Computed values

DFT (PBEsol) gives monoclinic intermetallic V2W [C2/m, monoclinic] an average volume per atom of 13.9 Å3/atom.
r2SCAN meta-GGA gives triclinic intermetallic Pd2Ni [P-1, triclinic] an average volume per atom of 13.8 Å3/atom.
r²SCAN+SOC gives orthorhombic intermetallic WPt3(1 0 0) surface [Pmmn, orthorhombic] (4.5-Å-thick slab) a surface energy γ of 1.91 J/m^2.
optB88-vdW predicts that cubic intermetallic CaCuBi(1 1 0) surface [F-43m, cubic] (9.3-Å-thick slab) (remark: doubtful: it includes the strain energy of another functional's geometry) has a surface energy γ of 0.82 J/m^2.
DFT (PBEsol) predicts that an O_{i}[0] center in cubic intermetallic Cr2Ir [Fd-3m, cubic] (supercell of 24 atoms, under iridium-rich conditions) has an E_f of 0.97 eV.
SCAN+rVV10 gives the (11-20) surface plane of rhombohedral RbCrSe2 (rubidium chromium selenide) [R3m, rhombohedral] (7.6-Å-thick slab) a highest spin magnetic moment among all atomic sites of 3.208 Bohr magnetons.
DFT (PBEsol) gives tetragonal intermetallic Ti3In [I4/mmm, tetragonal] a calculated energy gap of 0.00 eV.
When TiO2 (P42/mnm) is measured, the C44 is 125 GPa (rutile, single crystal, 293 K), the Poisson's ratio is 0.27 (rutile, isotropic average), the longitudinal speed of sound is 9.21 km/s (rutile), the transverse speed of sound is 5.15 km/s (rutile, polycrystal) and the Debye temperature is 726 K (rutile, derived from elastic constants). PBE0 predicts that rutile (TiO2) has a stiffness matrix element C44 of 133.0 GPa, a Hill-averaged Poisson ratio of 0.277, an isotropic aggregate V_P of 9.795 km/s, a transverse sound velocity v_t of the polycrystalline aggregate of 5.439 km/s and a Debye temperature derived from elastic moduli of 829.1 K.
DFT (PBEsol) gives a Be_{Ge} center (site 1 of 2) in trigonal Pt2Ge (platinum germanide) [P31m, trigonal] (1 in every 9 substituted) a density of states N(E) averaged over approximately E_F ± 0.4 eV of 0.340 states/eV per atom.
SOGGA gives trigonal RbMgSbBr6(11-20) surface [P312, trigonal] (3.5-Å-thick slab) (remark: doubtful: the cell's symmetry or starting geometry may have kept it from a lower structure) an ionization energy of 6.31 eV.
r2SCAN meta-GGA gives Sn substituting for As in Sc4GeAsTe2 [P2/m] (1 in 4) a lattice parameter along the a axis of 6.975 angstrom, a lattice constant b of 4.023 angstrom, a c lattice constant of 7.092 angstrom, a doped-site bond distance d_avg, averaged over the 6 nearest neighbours of 2.842 angstrom and a volume change per atom of 1.595 %.
PET-OMat-S (machine-learned potential) gives a Nb_{Ti}[0] center (site 2 of 2) in rhombohedral Zr2Ti2NbN5 (zirconium titanium niobium nitride) [R3m, rhombohedral] (40-atom supercell, elemental reference states) (remark: doubtful: the cells may differ in a second way, such as a distortion that only some of them made, so their differences needn't come from the stated change) an E_f of 1.43 eV.
r2SCAN meta-GGA gives a V_{C}[0] center (next to 6 Nb) in trigonal HfNbInC (hafnium niobium indium carbide) [P-3m1, trigonal] (periodic cell with 32 atoms) an average outward displacement of the defect's nearest neighbors of -0.066 angstrom and a largest displacement magnitude among host-lattice atoms of 0.070 angstrom.
DFT-LDA gives the (1 0 0) surface plane of monoclinic CaZn3Ge2 (calcium zinc germanide) [C2/m, monoclinic] (7.2-Å-thick slab) a work function Φ of 4.02 eV.
r2SCAN meta-GGA predicts that Sr2CuO2F2 [Fmmm] has an average volume per atom of 14.3 Å3/atom.
DFT (PBEsol) predicts that a Pb_{Sn} center in hexagonal intermetallic BaAuSn [P6_3/mmc, hexagonal] (1 in every 8 substituted) has a density of states N(E) averaged over approximately E_F ± 0.4 eV of 0.813 states/eV per atom.